Compound, System, Functional, Remark, Result
gas-phase reaction RuO4 + Si(OH)(NH2)3 → RuO3(OSi(NH2)3)(OH), second reactant: a molecular model of a silanol on nitride; surface modeled: silicon nitride, ωB97M-V//ωB97X-D3(BJ), "not checked against measurements; a species has a lower, rearranged form", reaction enthalpy at 298 K 94.1 kJ/mol; Gibbs energy of reaction at 100 °C and 1 bar 157.3 kJ/mol; Gibbs energy of reaction at 200 °C and 1 bar 175.2 kJ/mol; Gibbs energy of reaction at 300 °C and 1 bar 193.1 kJ/mol; Gibbs energy of reaction at 400 °C and 1 bar 210.9 kJ/mol
charge-compensated wurtzite GaN with 4.17% of the cation sites and 4.17% of the N sites vacant, "zero stress, Ga46N46 supercell, homogeneous polarization switching via the layered hexagonal phase", LDA, -, spontaneous polarization (half the charge switched along c) 124.0 μC/cm²
single S atom on freestanding graphene with a pore formed by removing one C₆ ring and replacing the 6 edge atoms with O, -, transition-state theory on r2SCAN+rVV10, "not checked against measurements; assumes that the spin changes freely; rough, by a factor of ten or more; no tunnelling", "log10 of the rate of crossing the barrier through the sheet in s⁻¹ (from where it lands, 25 °C) -17.1; log10 of the prefactor for crossing the barrier through the sheet in s⁻¹ (from where it lands, 25 °C) 13.5; log10 of the rate of crossing the barrier through the sheet in s⁻¹ (from where it lands, 400 °C) -0.2; log10 of the prefactor for crossing the barrier through the sheet in s⁻¹ (from where it lands, 400 °C) 13.4"
pseudomorphic Cu on bare ZrN(100), 1 monolayer, r2SCAN+rVV10, -, work function 5.06 eV; shortest distance from the first layer to substrate N 1.99 Å; Bader charge per atom of the first layer -0.12 e; magnitude of the top layer's Hirshfeld spin moment per atom 0.00 μB; top layer's d-band centre relative to the Fermi level -2.39 eV
conversion of adsorbed Cp to adsorbed CHCHCHCHCH on Ir(111), -, harmonic transition-state theory on RPBE//rev-vdW-DF2, -, log10 of the forward rate constant in s⁻¹ (200 °C) 0.9; log10 of the forward rate constant in s⁻¹ (300 °C) 3.0; log10 of the forward rate constant in s⁻¹ (400 °C) 4.5; log10 of the backward rate constant in s⁻¹ (300 °C) 4.3
pyrrole adsorbed on α-quartz SiO2(0001) with 9.7 geminal silanols per nm², "undissociated, 0.70 molecules/nm²", r2SCAN+rVV10, this method missed its lab check, adsorption energy (negative if bound) -0.51 eV
Si4O5N2 on Si(001), "Si dangling bond (backed by three Si, a centre of the Pb family) near the interface, 0.9 Å into the Si from interface 1, total charge 0, reaction: Si-H + HF → Si-F + H2", HISS, one path at one site in one model; the reactants have a lower arrangement; not checked against measurements, energy of the initial state relative to the neutral passivated site alone and HF in the gas 0.69 eV
CH3C(C)C(CH)CH3* + O* -> CH3C(C)C(C)CH3* + OH* on Ru (0001), -, harmonic transition-state theory on optB88-vdW//rev-vdW-DF2, the same calculation in rev-vdW-DF2 missed its lab check on barriers, "log10 of the forward rate constant in s⁻¹ (200 °C, per site at unit coverages) -2.1; log10 of the forward rate constant in s⁻¹ (300 °C, per site at unit coverages) 0.6; log10 of the forward rate constant in s⁻¹ (400 °C, per site at unit coverages) 2.5; log10 of the backward rate constant in s⁻¹ (300 °C, per site at unit coverages) 4.2"
"clean strained-Si (001) surface (2×1, −1.5% in-plane strain)", "reaction SiH2Cl2(g) → SiH2Cl* + Cl* (dissociative adsorption; the two halves go to the two atoms of one dimer) at whichever two nearby dimer atoms give the lowest path (bare Si and bare Si), periodic surface cell, 2.29 nm²", transition-state theory on r2SCAN+rVV10, this method missed its lab check on barriers, "log10 of the rate constant of crossing the barrier in s⁻¹ (from the adsorbed state, 800 °C) 11.5; log10 of the rate constant of crossing the barrier in s⁻¹ (from the adsorbed state, 1000 °C) 11.6"
"Sc-doped, O-deficient tetragonal Hf0.5Zr0.5O2 (P42/nmc) with Sc on 12.5% of cation sites and compensating vacancies on 3.12% of O sites", "stress-free, Hf14Zr14Sc4O62 SQS supercell, one configuration", HSE06, not checked against measurements, theoretical band gap (counting any defect levels) 5.77 eV
amorphous InGaZnO_x (In/Ga/Zn molar ratio 2/1/2), "Zn atom (neighbours O at 1.98, 2.02 and 2.08 Å; H at 1.59 Å; nearest metal Ga at 2.78 Å; 1.59 Å from the defect) at an O vacancy holding two H (charge 0; as two H on metals; the missing O was bonded to 2 In, 1 Ga and 1 Zn; nearest metals Zn at 1.9 Å, In at 2.2 Å, Ga at 2.3 Å, In at 2.6 Å and Zn at 3.1 Å)", LAK on r2SCAN geometries, such values missed their lab check; a learned potential made the glass; includes a lasting rearrangement of the glass, quadrupole coupling C_Q of ⁶⁷Zn 31.1 MHz; field-gradient asymmetry η 0.50
amorphous ternary oxide containing indium and zinc in a mole ratio of 1 to 1, "O atom (bonded to 1 In and 3 Zn at 1.95 to 2.17 Å), defect-free, melt-quenched sample 3", r2SCAN, such values missed their lab check; a learned potential made the glass, quadrupole coupling C_Q of ¹⁷O -3.04 MHz; field-gradient asymmetry η 0.77